Calculated properties

crystal & symmetry & case & functional & remark & result \\
\hline
4H-SiC & P63mc & Mg on Si's site next to Ti on Si's site, on the quasi-cubic site of Si and the quasi-cubic site of Si, net spin 1 μB at charge -1 and 0 μB at charge -2 & DFT-r2SCAN & such values missed their lab check & relaxation energy in charge state -1, from the equilibrium geometry of charge state -2 0.23 eV; dimensionless Huang–Rhys coupling constant S for the defect relaxing in charge state -1 from its charge -2 geometry 3.3; ħω_eff, charge state q = -1, along the -1/-2 configuration coordinate 57 meV; relaxation energy in charge state -2, from the equilibrium geometry of charge state -1 0.32 eV; dimensionless Huang–Rhys coupling constant S for the defect relaxing in charge state -2 from its charge -1 geometry 4.2; ħω_eff, charge state q = -2, along the -1/-2 configuration coordinate 67 meV \\
m-HfO2 & - & vacancy–Y defect pair (V_O–Y_Hf), O site type: 3 × Hf at mean 2.08 Å, spin polarization 1 μB at q = 0 and 0 μB at q = -1 & DD-r2SCAN & such values missed their lab check & relaxation energy in charge state 0, from the equilibrium geometry of charge state -1 0.97 eV; dimensionless Huang–Rhys coupling constant S for the defect relaxing in charge state 0 from its charge -1 geometry 28; ħω_eff, charge state q = 0, along the 0/-1 configuration coordinate 29 meV; relaxation energy in charge state -1, from the equilibrium geometry of charge state 0 0.92 eV; dimensionless Huang–Rhys coupling constant S for the defect relaxing in charge state -1 from its charge 0 geometry 27; ħω_eff, charge state q = -1, along the 0/-1 configuration coordinate 28 meV \\